Simulation summary

## BaPbSnCl6 (space group P42nm)
r2SCAN+rVV10 results
field gradient Vzz (Sn): -2.10 ×10²¹ V/m²
field gradient's asymmetry (Sn): 0.94

## Tutton salt Tl2Mg(SeO4)2·6H2O
r²SCAN results
field gradient Vzz (Tl): -3.93 ×10²¹ V/m²
field gradient's asymmetry (Tl): 0.77
field gradient Vzz (Mg): -0.83 ×10²¹ V/m²
field gradient's asymmetry (Mg): 0.49
quadrupole coupling size (Mg): 4.00 MHz
highest NQR line (Mg): 1.15 MHz

## Hf5CoSn3 (space group P63/mcm)
r²SCAN results
field gradient Vzz (Co): -2.54 ×10²¹ V/m²
field gradient's asymmetry (Co): 0.00
quadrupole coupling size (Co): 25.8 MHz
highest NQR line (Co): 5.53 MHz
field gradient Vzz (Sn): -10.9 ×10²¹ V/m²
field gradient's asymmetry (Sn): 0.85

## ordered Sc3AsTe0.5Se1.5 (space group C2/m)
r²SCAN results
field gradient Vzz (As): 0.41 ×10²¹ V/m²
field gradient's asymmetry (As): 0.52
quadrupole coupling size (As): 3.10 MHz
highest NQR line (As): 1.62 MHz
field gradient Vzz (Te): 2.61 ×10²¹ V/m²
field gradient's asymmetry (Te): 0.52

## SrLa3In4 (space group P4/mmm)
r²SCAN results
field gradient Vzz (Sr): 0.23 ×10²¹ V/m²
field gradient's asymmetry (Sr): 0.00
quadrupole coupling size (Sr): 1.72 MHz
highest NQR line (Sr): 0.286 MHz
field gradient Vzz (In): 2.05 ×10²¹ V/m²
field gradient's asymmetry (In): 0.66

## Ba2ZnBiAs (space group P21/m)
r2SCAN+rVV10 results
field gradient Vzz (Zn): 11.0 ×10²¹ V/m²
field gradient's asymmetry (Zn): 0.60
quadrupole coupling size (Zn): 32.3 MHz
highest NQR line (Zn): 9.13 MHz
field gradient Vzz (Bi): 25.6 ×10²¹ V/m²
field gradient's asymmetry (Bi): 1

## La3P2Te (space group P-3m1)
r2SCAN+rVV10 results
field gradient Vzz (P): 0.55 ×10²¹ V/m²
field gradient's asymmetry (P): 0.00
field gradient Vzz (Te): 1.36 ×10²¹ V/m²
field gradient's asymmetry (Te): 0.00

## HfTiAl2 (space group P4/mmm)
r²SCAN results
field gradient Vzz (Hf): 9.12 ×10²¹ V/m²
field gradient's asymmetry (Hf): 0.00
quadrupole coupling size (Hf): 743 MHz
highest NQR line (Hf): 159 MHz
field gradient Vzz (Ti): 2.71 ×10²¹ V/m²
field gradient's asymmetry (Ti): 0.00

## Tl2SeS2 (space group Cmc21)
r2SCAN+rVV10 results
field gradient Vzz (Se): -60.4 ×10²¹ V/m²
field gradient's asymmetry (Se): 0.33
field gradient Vzz (S): 22.1 ×10²¹ V/m²
field gradient's asymmetry (S): 0.09
quadrupole coupling size (S): 37.1 MHz
highest NQR line (S): 18.6 MHz

## Au2InSn (space group Pm)
r²SCAN results
field gradient Vzz (In): -5.50 ×10²¹ V/m²
field gradient's asymmetry (In): 0.34
quadrupole coupling size (In): 103 MHz
highest NQR line (In): 16.9 MHz
field gradient Vzz (Sn): -4.76 ×10²¹ V/m²
field gradient's asymmetry (Sn): 0.43

## BaCeAuSe2S (space group Cmcm)
r2SCAN+rVV10 results
field gradient Vzz (S): -7.44 ×10²¹ V/m²
field gradient's asymmetry (S): 1
quadrupole coupling size (S): 12.5 MHz
highest NQR line (S): 7.20 MHz

## Y2Rh3Ga5 (space group Ibam)
r²SCAN results
field gradient Vzz (Y): 5.61 ×10²¹ V/m²
field gradient's asymmetry (Y): 0.16

## V2MoMnB4 (space group Pmm2)
r²SCAN results
field gradient Vzz (Mo): 2.37 ×10²¹ V/m²
field gradient's asymmetry (Mo): 0.33
quadrupole coupling size (Mo): 1.26 MHz
highest NQR line (Mo): 0.370 MHz
field gradient Vzz (Mn): -2.43 ×10²¹ V/m²
field gradient's asymmetry (Mn): 0.66

## TiNiRhGe (space group I-4m2)
r²SCAN results
field gradient Vzz (Ti): 0.49 ×10²¹ V/m²
field gradient's asymmetry (Ti): 0.00
quadrupole coupling size (Ti): 2.92 MHz
highest NQR line (Ti): 0.627 MHz
field gradient Vzz (Ni): -2.30 ×10²¹ V/m²
field gradient's asymmetry (Ni): 0.00

## CeRuB2 (space group Pnma)
r²SCAN results
field gradient Vzz (Ru): 8.39 ×10²¹ V/m²
field gradient's asymmetry (Ru): 0.42
quadrupole coupling size (Ru): 93.3 MHz
highest NQR line (Ru): 27.1 MHz
field gradient Vzz (B): 0.36 ×10²¹ V/m²
field gradient's asymmetry (B): 0.86

## La2Pt6SnB (space group R-3m)
r²SCAN results
field gradient Vzz (La): 7.06 ×10²¹ V/m²
field gradient's asymmetry (La): 0.00
quadrupole coupling size (La): 35.2 MHz
highest NQR line (La): 7.54 MHz
field gradient Vzz (Sn): -12.1 ×10²¹ V/m²
field gradient's asymmetry (Sn): 0.00